DFT results

| formula | symmetry | system | theory | remark | result |
|---|---|---|---|---|---|
| Ni4CdSc | F-43m, no. 216 | under uniaxial strain of -2% in the [001] direction | MACE-MPA-0 (machine-learned potential) | - | cell volume per atom 13.5 Å^3/atom |
| AsVO4 | I41/amd, no. 141 | - | r2SCAN | - | effective mass of electrons 0.74 m_0 |
| CuScTe2 | P-421m, no. 113 | - | HSE06 | without LO-TO splitting | top zone-centre optical mode 231 cm-1 |
| SnSr2O4 | Cmce, no. 64 | ε_biax = -2% in the (100) plane | r2SCAN | without LO-TO splitting | top zone-centre optical mode 784 cm-1 |
| VAu | P4/nmm | at 16 GPa | r2SCAN | - | net magnetization 0.42 Bohr magnetons per atom |
| Cu2Pt | P-3m1, no. 164 | - | EAM (force field) | - | cell volume per atom 12.4 Å^3/atom |
| Ir2LiGe2 | I4/mmm, no. 139 | - | MS-PBEl | doubtful: it includes the strain energy of another functional's geometry | formation enthalpy -0.34 eV atom⁻¹ |
| Sr2Ir2AlSi | P4mm | - | r2SCAN | - | cell volume per atom 23.7 Å^3/atom |
| Cs2SnBrCl3I2 | Fmm2 | +3% biaxial strain in the (100) plane | PBEsol | without LO-TO splitting | top zone-centre optical mode 270 cm-1 |
| In2Ga2PAs3 | P3m1 | at 2 GPa | HSE06 | - | computed bandgap 0.62 eV |
| IrAsTe | Pmn21, no. 31 | - | r2SCAN | - | Debye temperature Θ_D from the average sound velocity 347.8 K |
| Be2CdZn2S5 | R3m | +3% biaxial strain in the (11-20) plane, other dimensions held | PBEsol | - | lowest ω_opt(Γ) (< 0 if imaginary) 44.93 cm-1 |
| Ag2CsCl3 | Immm, no. 71 | - | LDA | - | formation enthalpy -1.09 eV atom⁻¹ |
| SrLaZr2O6 | I-42m | on the lattice of SrLaTi2O6 | HSE06 | - | average DOS within approximately ±0.2 eV of the Fermi level 0.223 states/eV per atom |
| BiSbTe3 | P2/m | - | r²SCAN+D3(BJ) | - | computed E_g^dir 0.486 eV |
| Cs2AgAuTiS4 | C222 | at 0.5 GPa | HSE06 | - | cell volume per atom 27.8 Å^3/atom |
| AgSi | P21/m, no. 11 | with the lattice vectors of MgSi | LDA | - | average DOS within approximately ±0.2 eV of the Fermi level 0.229 states/eV per atom; average v_F 8.915 10⁵ m/s |
| ordered AlSb0.6As0.4 | Cm, no. 8 | (001)-plane biaxial strain: +2.25%, cell clamped out of plane | HSE06 | - | computed bandgap 1.73 eV |
| CuCoLa2C | P4/mmm, no. 123 | - | N12 | - | formation enthalpy -0.16 eV atom⁻¹ |
| AuCrZr2 | Fm-3m, no. 225 | - | HSE12s | doubtful: a missing or small moment may come from starting with too little spin, or none | cell volume per atom 18.4 Å^3/atom |
| Nb2Ta3VC3 | P3m1, no. 156 | - | PBEsol | without LO-TO splitting | top zone-centre optical mode 662 cm-1 |
| ordered In0.5Al0.5Sb | I-42d, no. 122 | - | r2SCAN | - | cell volume per atom 32.2 Å^3/atom |
| Tl2HgTe2 | P21/m | - | HSE06 | - | computed bandgap 0.00 eV |
| CaCdV2O7 | C2 | - | PET-OMAD-S (machine-learned potential) | - | shear modulus (VRH average) 27.44 GPa; VRH-averaged elastic modulus E 74.11 GPa; highest Γ-point phonon frequency of the simulation cell 905.9 cm-1; enthalpy of mixing ΔH_mix from the C2/m end members Cd2V2O7 and Ca2V2O7 1.242 meV per atom; Poisson's ratio from the Hill-averaged bulk and shear moduli 0.350; polycrystalline longitudinal elastic wave velocity v_l 5.540 km s⁻¹ |
| Al2GaN3 | P4/nmm, no. 129 | ε_biax = +1.2% in the (110) plane | PBEsol | - | strain energy 3.123 meV per atom; average in-plane stress (tensile positive) 4.815 GPa |
| Sn2Al3RuY3 | P-62m, no. 189 | - | OFR2 | - | average DOS within approximately ±0.2 eV of the Fermi level 0.326 states/eV per atom |
| Hf3Ru2Cu | P4/mmm | - | MACE-MPA-0 (machine-learned potential) | - | cell volume per atom 17.1 Å^3/atom |
| ordered Ge0.5Si2.5C | I-4, no. 82 | - | HISS | - | highest Γ-point phonon frequency of the simulation cell 751.6 cm-1; enthalpy of mixing ΔH_mix from the I-42m end members Ge3Si5 and C3Si5 61.29 meV per atom |
| AlInMn | P42/mmc, no. 131 | - | PBEsol | not the ground state | formation enthalpy 0.03 eV atom⁻¹ |
| Al2FeMn | P4/mmm, no. 123 | ε_biax = -1% in the (100) plane | LDA (VWN) | - | average DOS within approximately ±0.2 eV of the Fermi level 0.860 states/eV per atom; average v_F 2.635 10⁵ m/s; spin polarization near E_F -49.35 %; highest spin magnetic moment among all atomic sites 2.078 μ_B |
| IrRuCu2Al4 | P3m1 | - | AM05 | - | computed bandgap 0.00 eV |
| Al5NP3As | R3m, no. 160 | - | r2SCAN | doubtful | unit-cell parameter c 46.19 Å |